According to HSE06 hybrid DFT, a Pt-for-Ti substitution (Pt$_{Ti}$) in rutile (titania) (charge -1, spin 1/2, about D2h symmetry, nucleus: Ti with 6 O at 1.88 to 1.99 Å, 3.58 Å from the atom with the most spin, mean of 4 alike) (remark: hardly checked against measurements for such a metal; much of the isotropic part may be the PAW potential's error; the orbital term is left out, and may be large) has a principal ⁴⁷Ti hyperfine value (smallest in size) of 3.50 MHz, a principal ⁴⁷Ti hyperfine value (middle in size) of 3.80 MHz, a principal ⁴⁷Ti hyperfine value (largest in size) of 8.00 MHz and a core-polarization part of the isotropic ⁴⁷Ti hyperfine coupling of 5.02 MHz. At the HSE06 hybrid DFT level, a F–Ti defect pair (F$_{O}$–Ti$_{Hf}$) in orthorhombic hafnium dioxide (HfO$_2$) in Pca2$_1$ (charge 0, spin 1/2, on the O site with 3 Hf at a mean 2.10 Å, about C1 symmetry, nucleus: Ti with 6 O at 2.04 to 2.39 Å and 1 F at 2.15 Å, part of the defect and with the most spin) (remark: transition-metal guests' couplings missed their lab check; much of the isotropic part may be the PAW potential's error; the electron may be partly the host's own; the orbital term is left out, and may be large) shows a principal ⁴⁷Ti hyperfine value (smallest in size) of 27.2 MHz, a principal ⁴⁷Ti hyperfine value (middle in size) of 30.0 MHz, a principal ⁴⁷Ti hyperfine value (largest in size) of 83.1 MHz and a core-polarization part of the isotropic ⁴⁷Ti hyperfine coupling of 62.5 MHz. According to HSE06 hybrid DFT, Mn on Ti's site in tetragonal SrTiO3 in I4/mcm (charge 0, spin 3/2, about C1 symmetry, nucleus: Ti with 6 O at 1.87 to 2.04 Å, 3.87 Å from the atom with the most spin, mean of 3 alike) (remark: hardly checked against measurements for such a metal; some of the distortion may be the host's own; its structure isn't quite that of the measured centre) has a principal ⁴⁷Ti hyperfine value (smallest in size) of 0.86 MHz, a principal ⁴⁷Ti hyperfine value (middle in size) of 0.87 MHz, a principal ⁴⁷Ti hyperfine value (largest in size) of 1.00 MHz and a core-polarization part of the isotropic ⁴⁷Ti hyperfine coupling of 0.01 MHz.